Simulation summary

Ta-W-Au compound Ta2WAu (space group #40) | optB86b-vdW (remark: doubtful: it includes the strain energy of another functional's geometry) | ΔE_mix vs. Pm-3n W3Au and Pm-3n Ta3Au -6.221 meV atom⁻¹